Computed values

Calculations on V2CAs (P63/mmc) with DFT (r2SCAN) yield a bulk modulus of 215 GPa.
With hybrid DFT (HSE06), we obtain for orthorhombic Cu2PdCl4 (No. 64) a calculated least direct gap of 1.80 eV, a density of 4.37 g/cm³ and an energy above competing phases of 67 meV/atom.
With hybrid DFT (HSE06), we obtain for tetragonal CsLaW2O8 (No. 126) a calculated band gap of 6.1 eV.
With r²SCAN+U, we obtain for rhombohedral RbAgNi2F6 (No. 155) a density of 5.46 g/cm³ and an energy above competing phases of 15 meV/atom.
Calculations on inverse spinel CoFe2O4 (No. 74) with hybrid DFT (HSE06) yield a calculated least direct gap of 2.17 eV, a density of 5.31 g/cm³ and an energy above competing phases of -34 meV/atom. In experiments on CoFe2O4 (Fd-3m), the density is 5.23 g/cm³.
With DFT (r2SCAN), we obtain for monoclinic Lu3O4Cl (No. 8) a volume of 15 Å³/atom.
Calculations on LiIrAs (P4/nmm) with DFT (r2SCAN) yield a magnetic moment of 0.0 μB/atom.
Calculations on Li2SrTa2O7 (I4/mmm) with r²SCAN+rVV10 yield a formation energy of -3.1 eV/atom.
With r²SCAN+rVV10, we obtain for trigonal Hf2PTe2 (No. 164) a formation energy of -1.2 eV/atom.
Calculations on tetragonal ThIr2Si2 (No. 139) with DFT (r2SCAN) yield a formation energy of -1.0 eV/atom.
With DFT (r2SCAN), we obtain for orthorhombic PbTi2O5 (No. 46) a calculated band gap of 2.4 eV.
Calculations on A15 W3Si with DFT (PBE) yield a magnetic moment of 0.0 μB/atom.